PBE predicts that MgCdZnTe3 (magnesium cadmium zinc telluride) in P3m1 has a bulk modulus of 37 GPa.
PET-OMAD-S (machine-learned potential) gives Ag2CuIn3Sn2 intermetallic in Pm a bulk modulus of 60 GPa.
MACE-MPA-0 (machine-learned potential) gives MgCdCoO3 (magnesium cadmium cobalt oxide) in P3m1 a bulk modulus of 106 GPa.
rVV10 gives ordered Sr0.5Ca0.5S in P4/mmm a bulk modulus of 56 GPa.
PBE gives Ge5Sn7 in P3m1 a bulk modulus of 43 GPa.
CHGNet 0.3.0 (machine-learned potential) gives Cs2NaAlF6 in Fm-3m a bulk modulus of 44 GPa.
PET-OMat-S (machine-learned potential) gives In8N5P3 in P3m1 a bulk modulus of 84 GPa.
PET-MAD-S 1.6+D3(BJ) (machine-learned potential) predicts that Si3N4 (silicon nitride) in Fd-3m (with the lattice vectors of Ge3N4) has a bulk modulus of 136 GPa. When unstrained Si3N4 (β, P63/m) is measured, the bulk modulus is 220 GPa (ceramic, isotropic polycrystal).
MACE-MPA-0 (machine-learned potential) predicts that L12 ZnPt3 in Pm-3m has a bulk modulus of 201 GPa.
r²SCAN gives WRu3 intermetallic in Pm-3m a bulk modulus of 326 GPa.
MACE-MPA-0 (machine-learned potential) predicts that CoSb2 (cobalt diantimonide) in Pa-3 has a bulk modulus of 99 GPa.
PBE predicts that LiCaAlP2 (lithium calcium aluminum phosphide) in Pmmm has a bulk modulus of 40 GPa.
PBE gives Li7Ge2 in Cmmm a bulk modulus of 31 GPa.
PET-OMAD-S+D3(BJ) (machine-learned potential) predicts that ordered GaP0.6As0.4 in Imm2 (with the lattice vectors of In5P3As2) has a bulk modulus of 23 GPa.
PET-OMAD-S (machine-learned potential) gives NbTe4 (niobium tetratelluride) in P4/mcc a bulk modulus of 36 GPa.
PBE predicts that SrEu3O4 (strontium europium oxide) in Pm-3m (with the lattice vectors of BaEu3O4) has a bulk modulus of 67 GPa.